DFT results

We ran r2SCAN on Ta₃Ge₂ [P4/mbm, #127] and found that its volume is 16.5 Å³/atom.
When Zr₆AuPb [Pm3̄, #200] is calculated with r2SCAN, the volume is 21.8 Å³/atom.
When RuRh₄Ga₅ [C2/m, #12] is calculated with r2SCAN, the volume is 13.5 Å³/atom.
We ran PBE on CsCuZrTe₃ [Cmcm, #63] and found that its volume is 33.4 Å³/atom.